Simulation summary

| compound | space group | method | remark | result | experiment |
|---|---|---|---|---|---|
| TaNb2Ir | P42/mmc | r2SCAN | - | unscreened plasma energy of free electrons 4.06 eV; lowest plasmon 16.23 eV; plasmonic quality −ε1/ε2 at 633 nm 0.05; sunlight absorbed by an opaque piece 35 %; daylight through a 10 nm film 11 %; width of hyperbolic range 0.00 eV | - |
| Cu3P (tricopper phosphide) | P-3m1, no. 164 | r2SCAN | elastically unstable | density 7.39 g/cm³ | Cu3P (P63cm): density 7.15 g/cm³ |
| Cr4ZnGeN2 | P-6m2 | r2SCAN | - | resistivity times mean free path along worst axis 156 ×10⁻¹⁶ Ω m² | - |
| Ca3Rh4Ga4 | I-43m | r2SCAN | - | unscreened plasma energy of free electrons 2.00 eV; lowest plasmon 11.65 eV; plasmonic quality −ε1/ε2 at 633 nm 0.38; sunlight absorbed by an opaque piece 42 %; daylight through a 10 nm film 37 %; mean interband ε2 from 800 to 2500 nm 43 | - |
| Mn4Na8O11 | P1, no. 1 | r²SCAN+U | - | hole mass (at 2° from a) 4.3 m_e; hole mass (at 19° from [01−1]) 12 m_e; hole mass (at 11° from [011]) 26 m_e | - |
| CaCrO7P2 | P-1, no. 2 | r²SCAN+U | - | shear modulus 42.8 GPa; Young's modulus 109 GPa; Poisson ratio 0.27; density 3.32 g/cm³; hydrostatic bulk modulus 67.2 GPa; universal anisotropy index 1.7 | - |
| MnO6Ti2Zn | R3, no. 146 | r²SCAN+U shifted to the HSE06 gap | - | refractive index at long wavelengths 2.23; electronic permittivity 4.99; refractive index at 589 nm 2.33; birefringence at long wavelengths 0.129; birefringence at 589 nm 0.144; Abbe number 17 | - |
| Mg2O7Sn2Sr | I4/mmm, no. 139 | r2SCAN | - | electron mass (in the ab plane) 0.30 m_e; electron mass (along c) 0.42 m_e | - |